First-principles data

the hexagonal CuTa2Zn3 (10-10) surface (space group P63/mmc) was studied in r²SCAN, where its surface energy equals 2.09 J/m^2.
Within r²SCAN, the (2-1-12) surface of Al2Ti3Si2O13 (space group P312) is found to have a surface energy of 1.35 J/m^2.
Within r²SCAN, the rhombohedral AlCr2MnV (10-14) surface (space group R3m) (remark: may be polar) is found to have a surface energy of 2.23 J/m^2.
Within r²SCAN, the chalcopyrite GeSb2Zn (211) surface is found to have a surface energy of 0.60 J/m^2.
the tetragonal InNi2O7Y (112) surface (space group P4122) (spin-unpolarized) was studied in r2SCAN+U (remark: may be polar), where its surface energy equals 1.95 J/m^2.
the orthorhombic MgO2Zn (110) surface (space group Pna21) was studied in r²SCAN, where its surface energy equals 1.32 J/m^2.
Within r2SCAN+rVV10, the cubic In3O4 (111) surface (space group Fd-3m) is found to have a surface energy of 0.58 J/m^2.
Within r2SCAN+rVV10, the cubic As3Ga4Sb (111) surface (space group P-43m) (remark: may be polar) is found to have a surface energy of 0.99 J/m^2.